DFT results

Calculations on tetragonal Ga₃AuCo (P4/nmm, no. 129) with r2SCAN meta-GGA yield an incompressibility of 115 GPa.